amorphous In-Ga-Zn oxide (In:Ga:Zn = 4:1:1), O atom (bonded to 3 In; 3.13 Å from the defect) at an O vacancy (charge +2; the missing O was bonded to 2 In and 1 Ga; nearest metals In at 2.3 Å, Ga at 2.6 Å, In at 2.8 Å, Zn at 3.0 Å and In at 3.8 Å) | r²SCAN (remark: such values missed their lab check; a learned potential made the glass) | ¹⁷O quadrupole coupling C_Q (eQV_zz/h) 4.09 MHz | EFG tensor asymmetry 0.41
reaction [Mn(H₂O)₆]³⁺ + H₂PO₄⁻ ⇌ [Mn(H₂PO₄)(H₂O)₅]²⁺ + H₂O in aqueous solution, ligand, in any protonation state: phosphate | LC-ωPBE-D3(BJ)/SMD//B3LYP-D4 with no outer waters (remark: the same calculation in ωB97M-V/SMD missed its lab check; the method's mean absolute error on like measurements is 10.4 log units) | log stability constant (log₁₀ K) at 25 °C 15.7